Within r2SCAN meta-GGA, ordered In0.2Ga0.8P0.8As0.2 in Cm is found to have a hole effective mass m_h* harmonically averaged over directions of 0.215 m0.
The (100) surface plane of LaBiTe in Pnma (slab thickness = 12.0 Å) was studied in MS1, where its E_vac − E_F equals 4.38 eV.
LuInTeSe in Cm was studied in PET-OMAD-S (machine-learned potential) (remark: doubtful: the cell and its end members may not have kept one structure), where its LuInSe2–LuInTe2 mixing energy (R3m endmembers as reference) equals 10.32 meV atom⁻¹.
Si-site As in GdIr2Si2 in I4/mmm (sublattice concentration 1/10) was studied in HSE06 hybrid DFT (remark: not the ground state), where its substitutional energy equals 0.96 eV.
The (10-10) surface plane of TiTaAl in P63/mmc (slab thickness = 3.9 Å) was studied in HSE06 hybrid DFT, where its calculated electronic band gap equals 0.00 eV.
Within SG4, Ca2Pd2Si in Fdd2 is found to have an electronic DOS in a window of about ±0.4 eV centered on the Fermi energy of 0.411 states/eV per atom.
Nb-site Bi (site 2 of 2) in β-NbPt3 (sublattice concentration 1/8) was studied in r2SCAN+SOC (remark: doubtful: it includes the strain energy of another functional's geometry), where its substitutional energy equals 3.53 eV.
A neutral S vacancy defect (site 1 of 3) in Ba2VS4 in P21/m (28-atom supercell) was studied in HSE03, where its net spin magnetization integrated over the cell equals 6 Bohr magnetons and its largest local magnetic moment (spin contribution) equals 1.694 Bohr magnetons.